[RPBE ΔSCF on r2SCAN+rVV10 geometries] clean Ir(111) surface, surface Ir atom (bonded to 9 Ir, and to C of the adsorbate; 0.1 Å above the adsorbate-free surface's top heavy atom; one of 2 alike) beside intact adsorbed CoCp2, coverage 0.98 × 10¹⁴ cm⁻² (remark: its lab check passed, but had no case like this; partly dissociated, with a bond stretched by over 18%; may be in another magnetic state): Ir 4f7/2 core-level binding energy relative to EF (calibrated against one experimental peak) = 60.45 eV, Ir 4f7/2 core-level shift with respect to the substrate line = -0.36 eV